{"compound": "otherwise bare Ge(001)-(2×1)", "system": "reaction Cl* + H* → HCl(g) (recombinative desorption) at facing atoms of two dimer rows (Ge-Cl and Ge-H), periodic surface cell, 2.56 nm²", "method": "transition-state theory on HSE06-D3(BJ)//r2SCAN+rVV10", "remark": "r2SCAN+rVV10 missed its lab check on barriers; the products lie above the transition state", "log10 of the rate constant of crossing the barrier in s⁻¹ (300 °C)": 1.9, "log10 of the rate constant of crossing the barrier in s⁻¹ (400 °C)": 3.6, "log10 of the rate constant of crossing the barrier in s⁻¹ (500 °C)": 4.9}
{"compound": "hydroxylated (0001) surface of α-Al2O3 with a bridging OH density of 15.3 nm⁻²", "system": "reaction Fe(CO)5 → Fe(CO)4* + CO (neutral ligand's displacement), periodic surface cell, 1.37 nm²", "method": "transition-state theory on ωB97M-V//r2SCAN+rVV10", "remark": "not checked against measurements", "log10 of the rate constant of crossing the barrier in s⁻¹ (from the adsorbed state, 300 °C)": -1.2, "log10 of the rate constant of crossing the barrier in s⁻¹ (from the adsorbed state, 400 °C)": 1.0}
{"compound": "(0001) surface of β-Si3N4 covered with NH2 (6.0 nm⁻²) and NH (6.0 nm⁻²)", "system": "reaction N-H* + Ti(OEt)4 → N-Ti(OEt)3* + EtOH (first ligand exchange), slab area 1.50 nm² per cell", "method": "transition-state theory on rev-vdW-DF2//r2SCAN+rVV10", "remark": "r2SCAN+rVV10 missed its lab check on barriers; the products lie above the transition state", "log10 of the rate constant of crossing the barrier in s⁻¹ (from the adsorbed state, 100 °C)": 5.9, "log10 of the rate constant of crossing the barrier in s⁻¹ (from the adsorbed state, 200 °C)": 7.4, "log10 of the rate constant of crossing the barrier in s⁻¹ (from the adsorbed state, 300 °C)": 8.4, "log10 of the rate constant of crossing the barrier in s⁻¹ (from the adsorbed state, 400 °C)": 9.0}
{"compound": "α-cristobalite SiO2(101) surface with 4.9 single silanol groups/nm²", "system": "reaction O-SiF3* + H2O → O-SiF2(OH)* + HF (co-reactant's ligand exchange; following O-H* + SiF4 → O-SiF3* + HF; the grafted Si is bonded to one O of the surface), slab area 1.63 nm² per cell", "method": "transition-state theory on HSE06-D3(BJ)//r2SCAN+rVV10", "remark": "r2SCAN+rVV10 missed its lab check on barriers; a higher saddle may lie on the way", "log10 of the rate constant of crossing the barrier in s⁻¹ (from the adsorbed state, 300 °C)": 4.6, "log10 of the rate constant of crossing the barrier in s⁻¹ (from the adsorbed state, 400 °C)": 5.5}
{"compound": "Si(100)-(2×1) passivated with one F per dimer atom (two per dimer)", "system": "etch step (*Si)SiF3 + Cl(g) → *Si• + SiClF3(g) (Cl• breaking the last Si-Si back bond; once the site has reacted with 2 F2), 1.18 nm^2 surface supercell", "method": "transition-state theory on r2SCAN+rVV10", "remark": "this method missed its lab check on barriers; a barrierless path may exist; semilocal DFT tends to lower or remove radicals' barriers", "log10 of the rate constant of crossing the barrier in s⁻¹ (from the adsorbed state, 25 °C)": 9.9, "log10 of the rate constant of crossing the barrier in s⁻¹ (from the adsorbed state, 250 °C)": 10.9}
{"compound": "(OH + H)/Si0.5Ge0.5(100) (one Si–OH and one Ge–H per dimer, alternate sides of the row)", "system": "etch step (*GeH)(*Si)2Si(OH) + H2O(g) + H2O(g) → (*GeH)(*Si)Si(OH)2 + *SiH + H2O(g) (H2O breaking the Si-Si back bond, with a second H2O as the proton's relay), initial d(Si–O) = 1.66 Å, d(Si–Si) = 2.35 and 2.36 Å, d(Si–Ge) = 2.47 Å at the reacting Si, 2.36 Å bond cleaved, 1.22 nm² supercell", "method": "transition-state theory on HSE06-D3(BJ)//r2SCAN+rVV10", "remark": "r2SCAN+rVV10 missed its lab check on barriers; one random arrangement of the alloy", "log10 of the rate constant of crossing the barrier in s⁻¹ (from the adsorbed state, 25 °C)": -18.9, "log10 of the rate constant of crossing the barrier in s⁻¹ (from the adsorbed state, 250 °C)": -6.3, "log10 of the rate constant of crossing the barrier in s⁻¹ (from the adsorbed state, 600 °C)": 0.4}
{"compound": "clean surface of amorphous HfO2", "system": "etch step Br2(g) → Br (on 1 Hf and 1 O) + Br (on 1 Hf) (Br2 breaking its Br-Br bond), 1.19 nm^2 surface supercell", "method": "transition-state theory on HSE06-D3(BJ)//r2SCAN+rVV10", "remark": "not checked against measurements; a lower path may exist; one patch of a glass that a learned potential made", "log10 of the rate constant of crossing the barrier in s⁻¹ (from the start of the path, 25 °C)": 11.4, "log10 of the rate constant of crossing the barrier in s⁻¹ (from the start of the path, 250 °C)": 11.9, "log10 of the rate constant of crossing the barrier in s⁻¹ (from the start of the path, 600 °C)": 12.1}
{"compound": "clean (110) surface of GaSb", "system": "reaction Zn(C2H5)2(g) → ZnC2H5* + C2H5* (dissociative adsorption; ZnC2H5 goes to the Sb atom and C2H5 to the Ga atom) at two bonded surface atoms (bare Ga and bare Sb), periodic surface cell, 1.58 nm²", "method": "transition-state theory on rev-vdW-DF2//r2SCAN+rVV10", "remark": "r2SCAN+rVV10 missed its lab check on barriers", "log10 of the rate constant of crossing the barrier in s⁻¹ (from the adsorbed state, 400 °C)": 10.4, "log10 of the rate constant of crossing the barrier in s⁻¹ (from the adsorbed state, 550 °C)": 10.7, "log10 of the rate constant of crossing the barrier in s⁻¹ (from the adsorbed state, 700 °C)": 10.9}
{"compound": "hydroxylated hexagonal La2O3(0001), with 10.0 OH per nm²", "system": "reaction O-H* + WF6 → O-WF5* + HF (first ligand exchange), 1.20 nm² cell", "method": "transition-state theory on HSE06-D3(BJ)//r2SCAN+rVV10", "remark": "r2SCAN+rVV10 missed its lab check on barriers; a higher saddle may lie on the way; a more strongly bound state lies off this path; other bonds change too", "log10 of the rate constant of crossing the barrier in s⁻¹ (from the adsorbed state, 100 °C)": -2.6, "log10 of the rate constant of crossing the barrier in s⁻¹ (from the adsorbed state, 200 °C)": 0.3, "log10 of the rate constant of crossing the barrier in s⁻¹ (from the adsorbed state, 300 °C)": 2.1, "log10 of the rate constant of crossing the barrier in s⁻¹ (from the adsorbed state, 400 °C)": 3.4}
{"compound": "otherwise H-terminated Ge(001)-(2×1)", "system": "reaction F* + H* → HF(g) (recombinative desorption) at facing atoms of two dimer rows (Ge-F and Sn-H), periodic surface cell, 2.56 nm²", "method": "transition-state theory on HSE06-D3(BJ)//r2SCAN+rVV10 with a ωB97M-V cluster correction", "remark": "r2SCAN+rVV10 missed its lab check on barriers; a state with two lone dangling bonds may have a lower, spin-polarized form", "log10 of the rate constant of crossing the barrier in s⁻¹ (300 °C)": -4.9, "log10 of the rate constant of crossing the barrier in s⁻¹ (400 °C)": -2.2, "log10 of the rate constant of crossing the barrier in s⁻¹ (500 °C)": -0.2}
{"compound": "biaxially strained (+3.0%) clean Si(001)-(2×1)", "system": "reaction S (adatom) + Si (top layer) → S (top layer) + Si (adatom) (an adatom's exchange into the top layer), periodic surface cell, 2.51 nm²", "method": "transition-state theory on rev-vdW-DF2//r2SCAN+rVV10", "remark": "not checked against measurements; a bare dimer is flat rather than buckled in some state; a lower path may exist; a structure isn't fully relaxed; on this stretched face a flat dimer may be lower", "log10 of the rate constant of crossing the barrier in s⁻¹ (from an intermediate, 400 °C)": -1.2, "log10 of the rate constant of crossing the barrier in s⁻¹ (from an intermediate, 600 °C)": 2.1, "log10 of the rate constant of crossing the barrier in s⁻¹ (from an intermediate, 800 °C)": 4.2, "log10 of the rate constant of crossing the barrier in s⁻¹ (from an intermediate, 1000 °C)": 5.7}
{"compound": "monoclinic ZrO2(-111) bearing 4.5 bridging OH per nm² (hydroxylated)", "system": "reaction O-H* + Zr(OMe)4 → O-Zr(OMe)3* + MeOH (first ligand exchange), slab area 1.33 nm² per cell", "method": "transition-state theory on r2SCAN+rVV10", "remark": "this method missed its lab check on barriers; the products lie above the transition state", "log10 of the rate constant of crossing the barrier in s⁻¹ (from the adsorbed state, 100 °C)": 3.5, "log10 of the rate constant of crossing the barrier in s⁻¹ (from the adsorbed state, 200 °C)": 5.3, "log10 of the rate constant of crossing the barrier in s⁻¹ (from the adsorbed state, 300 °C)": 6.4, "log10 of the rate constant of crossing the barrier in s⁻¹ (from the adsorbed state, 400 °C)": 7.2}
{"compound": "uncovered W(110) surface", "system": "reaction F* + SiMe3* → SiMe3F (ligand's removal by a reducing agent's fragment; following SiMe3F → SiMe3* + F*; the grafted Si is bonded to three W of the surface), periodic surface cell, 1.13 nm²", "method": "transition-state theory on rev-vdW-DF2//r2SCAN+rVV10", "remark": "not checked against measurements; the products lie above the transition state", "log10 of the rate constant of crossing the barrier in s⁻¹ (100 °C)": 3.2, "log10 of the rate constant of crossing the barrier in s⁻¹ (200 °C)": 5.3, "log10 of the rate constant of crossing the barrier in s⁻¹ (300 °C)": 6.7, "log10 of the rate constant of crossing the barrier in s⁻¹ (400 °C)": 7.6}
{"compound": "otherwise adsorbate-free GaN(10-10) surface", "system": "reaction H* + H* → H2(g) (recombinative desorption) at two bonded surface atoms (Sc-H and N-H), periodic surface cell, 1.32 nm²", "method": "transition-state theory on RPBE//r2SCAN+rVV10", "remark": "r2SCAN+rVV10 missed its lab check on barriers", "log10 of the rate constant of crossing the barrier in s⁻¹ (700 °C)": 9.0, "log10 of the rate constant of crossing the barrier in s⁻¹ (900 °C)": 9.6, "log10 of the rate constant of crossing the barrier in s⁻¹ (1100 °C)": 10.1}
{"compound": "β-ZrF4 (-111) surface", "system": "ligand transfer F* + AlCl(CH3)2 → Cl* + AlF(CH3)2, which hands Cl to a top Zr atom (originally bonded to 6 F), 1.80 nm^2 surface supercell", "method": "transition-state theory on r2SCAN+rVV10", "remark": "this method missed its lab check on barriers; a barrierless path may exist; a higher saddle may lie on the way; a lower path may exist; the products lie above the transition state", "log10 of the rate constant of crossing the barrier in s⁻¹ (from the adsorbed state, 150 °C)": 4.9, "log10 of the rate constant of crossing the barrier in s⁻¹ (from the adsorbed state, 250 °C)": 6.5, "log10 of the rate constant of crossing the barrier in s⁻¹ (from the adsorbed state, 350 °C)": 7.6}
{"compound": "H-terminated GaN(0001)-(2×2) with N adatoms", "system": "reaction Ga(CH3)3(g) + H* → Ga(CH3)2* + CH4(g) (exchange with a surface group; the molecule's C atom bonds to the surface group's H atom, and the rest of the molecule stays on the surface) at a surface N adatom, periodic surface cell, 1.05 nm²", "method": "transition-state theory on HSE06-D3(BJ)//r2SCAN+rVV10", "remark": "not checked against measurements; a lower path may exist", "log10 of the rate constant of crossing the barrier in s⁻¹ (from the adsorbed state, 700 °C)": 7.4, "log10 of the rate constant of crossing the barrier in s⁻¹ (from the adsorbed state, 900 °C)": 8.4, "log10 of the rate constant of crossing the barrier in s⁻¹ (from the adsorbed state, 1100 °C)": 9.1}
{"compound": "bare InAs(111)B-(2×2)", "system": "reaction Ga(C2H5)3(g) → Ga(C2H5)2* + C2H5* (dissociative adsorption) at two atoms of one trimer (bare As and bare As), periodic surface cell, 1.92 nm²", "method": "transition-state theory on HSE06-D3(BJ)//r2SCAN+rVV10", "remark": "r2SCAN+rVV10 missed its lab check on barriers", "log10 of the rate constant of crossing the barrier in s⁻¹ (from the adsorbed state, 400 °C)": 0.4, "log10 of the rate constant of crossing the barrier in s⁻¹ (from the adsorbed state, 550 °C)": 2.6, "log10 of the rate constant of crossing the barrier in s⁻¹ (from the adsorbed state, 700 °C)": 4.1}
{"compound": "amorphous AlF3 model", "system": "ligand transfer F* + AlH(CH3)2 → H* + AlF(CH3)2, which hands H to a top Al atom (originally bonded to 5 F), 1.39 nm^2 surface supercell", "method": "transition-state theory on rev-vdW-DF2//r2SCAN+rVV10", "remark": "r2SCAN+rVV10 missed its lab check on barriers; a higher saddle may lie on the way; one site of one small amorphous model; the barrier may be largely the molecule's release from another site; the products lie above the transition state", "log10 of the rate constant of crossing the barrier in s⁻¹ (from the adsorbed state, 150 °C)": 3.4, "log10 of the rate constant of crossing the barrier in s⁻¹ (from the adsorbed state, 250 °C)": 5.2, "log10 of the rate constant of crossing the barrier in s⁻¹ (from the adsorbed state, 350 °C)": 6.5}
{"compound": "otherwise bare AlN(11-20) surface", "system": "reaction C2H5* + H* → C2H6(g) (recombinative desorption) at two bonded surface atoms (Al-C2H5 and N-H), slab area 1.07 nm² per cell", "method": "transition-state theory on RPBE//r2SCAN+rVV10", "remark": "r2SCAN+rVV10 missed its lab check on barriers", "log10 of the rate constant of crossing the barrier in s⁻¹ (1100 °C)": 8.1, "log10 of the rate constant of crossing the barrier in s⁻¹ (1350 °C)": 8.9, "log10 of the rate constant of crossing the barrier in s⁻¹ (1600 °C)": 9.5}
{"compound": "hydroxylated rutile SnO2(110) with 4.7 terminal OH and 4.7 bridging OH per nm²", "system": "reaction O-H* + O-GaEt2* → (O)2GaEt* + C2H6 (later ligand exchange; following O-H* + GaEt3 → O-GaEt2* + C2H6; the grafted Ga is bonded to one O and one OH of the surface), periodic surface cell, 1.29 nm²", "method": "transition-state theory on HSE06-D3(BJ)//r2SCAN+rVV10", "remark": "r2SCAN+rVV10 missed its lab check on barriers; a lower path may exist; other bonds change too; sensitive to the slab's thickness", "log10 of the rate constant of crossing the barrier in s⁻¹ (100 °C)": -4.1, "log10 of the rate constant of crossing the barrier in s⁻¹ (200 °C)": -0.6, "log10 of the rate constant of crossing the barrier in s⁻¹ (300 °C)": 1.6, "log10 of the rate constant of crossing the barrier in s⁻¹ (400 °C)": 3.2}
{"compound": "(110) surface of RuAl with 6.0 terrace Cl per nm²", "system": "etch step *RuCl + *Cl → RuCl2(g) (the Ru is an adatom, and takes Cl from the terrace), 1.00 nm^2 surface supercell", "method": "transition-state theory on RPBE//r2SCAN+rVV10", "remark": "not checked against measurements; its electronic state is in doubt; r2SCAN+rVV10's magnetism here may be an artefact; the products lie above the transition state", "log10 of the rate constant of crossing the barrier in s⁻¹ (25 °C)": -1.5, "log10 of the rate constant of crossing the barrier in s⁻¹ (250 °C)": 4.6, "log10 of the rate constant of crossing the barrier in s⁻¹ (600 °C)": 7.8}
{"compound": "clean As-terminated Si(001)-(2×1)", "system": "reaction Ga (adatom) + As (top layer) → Ga (top layer) + As (adatom) (an adatom's exchange into the top layer), periodic surface cell, 2.36 nm²", "method": "transition-state theory on r2SCAN+rVV10", "remark": "not checked against measurements", "log10 of the rate constant of crossing the barrier in s⁻¹ (400 °C)": 1.0, "log10 of the rate constant of crossing the barrier in s⁻¹ (600 °C)": 3.7, "log10 of the rate constant of crossing the barrier in s⁻¹ (800 °C)": 5.4, "log10 of the rate constant of crossing the barrier in s⁻¹ (1000 °C)": 6.5}